Calculated properties

| Formula | Symmetry | System | Functional | Remark | Result |
|---|---|---|---|---|---|
| Li7Al3 | C2/m | fixed Ag7Al3 cell | LDA | doubtful | D(E) averaged from about 0.2 eV below to about 0.2 eV above E_F 0.383 states/eV per atom |
| Hg2NI | P63/mmc | - | PBEsol | - | Debye characteristic temperature from elastic data 139.7 K |